Simulation summary

Compound & Symmetry & Case & Functional & Remark & Ionization potential (IP) [eV] \\
\hline
cesium peroxide & #64 & (1 1 0)-oriented surface, 8.0 Å film & LDA & - & 1.75 \\
Na$_{2}$CdSiSe$_{4}$ & #121 & (0 0 1)-oriented surface, 9.9 Å film & r2SCAN & - & 5.77 \\
LiRhSe$_{2}$ & #164 & (10-10)-oriented surface, 13.0 Å film & r2SCAN & - & 5.45 \\
ordered W$_{0.5}$Mo$_{0.5}$Te$_{2}$ & - & substitutional Cr impurity at the W site (CrW) in a sheet, 1 in 6 & r2SCAN & - & 4.96 \\
BiSbSeTe$_{2}$ & #166 & two-dimensional structure, 2 layers & MS0 & - & 5.08 \\
Hf$_{3}$Zr$_{2}$S$_{5}$Se$_{5}$ & #8 & two-dimensional structure, 2 layers & HSE06+D3(BJ) & - & 6.36 \\
Ba2OsH6 & Fm-3m & (111) surface, 13.8 Å film & r2SCAN & - & 2.65 \\
InSb$_{2}$Se & #2 & (0 1 0)-oriented surface, 7.0 Å film & r2SCAN & - & 4.85 \\
HgPbO$_{3}$ & #148 & (11-20)-oriented surface, 5.8 Å film & PBEsol & - & 6.80 \\
In4Se3S & - & sheet & HSE06 & doubtful & 6.50 \\
IST & #164 & (10-10)-oriented surface, 7.5 Å film & r2SCAN & - & 4.43 \\
KGeF2Cl & P21/m & (010) surface, 11.7 Å film & HSE06 & - & 6.77 \\
GaAl$_{2}$AsSb$_{2}$ & #119 & (1 0 0)-oriented surface, 6.4 Å film & TASK & - & 4.99 \\
MnSn$_{2}$O$_{2}$Cl$_{2}$ & #12 & two-dimensional structure, 1 layer & HSE06 & not the ground state & 6.27 \\
Rb$_{2}$CdSbH & #11 & (0 1 0)-oriented surface, 9.4 Å film & r2SCAN & - & 2.96 \\
TaTi2O6 & P42/mnm & (001) surface, 4.5 Å film & r²SCAN+D3(BJ)-ATM & - & 4.18 \\